Formula; Space group; Case; Theory; Result
RuSi; Pm-3m, #221; under [110] uniaxial compressive stress; RPBE; "true compressive stress (at 0.8% compressive strain) 1.72 GPa; true compressive stress (at 2% compressive strain) 4.68 GPa; true compressive stress (at 4% compressive strain) 10.8 GPa; true compressive stress (at 6% compressive strain) 18.0 GPa; true compressive stress (at 8% compressive strain) 25.6 GPa"
CSi; F-43m, #216; under [100] uniaxial compressive stress; RPBE; "true compressive stress (at 12% compressive strain) 29.3 GPa; true compressive stress (at 14% compressive strain) 32.6 GPa; true compressive stress (at 16% compressive strain) 35.5 GPa; true compressive stress (at 18% compressive strain) 38.4 GPa; true compressive stress (at 20% compressive strain) 41.1 GPa; true compressive stress (at 22% compressive strain) 43.6 GPa"